Simulation summary

* rhombohedral ordered RbPbAs₀.₅P₀.₅ (space group R3m, #160), in the Cs₂Pb₂AsP lattice: DFT-HSE06 calculated lowest direct band-gap energy E_dir 0.870 eV, reciprocal of the direction-averaged inverse hole effective mass 0.455 m₀
* tetragonal Br2 Cl4 Se1 Tl2 (space group I4/mmm, #139), under biaxial strain of +3% in the (001) plane: SCAN reciprocal of the direction-averaged inverse hole effective mass 1.762 m₀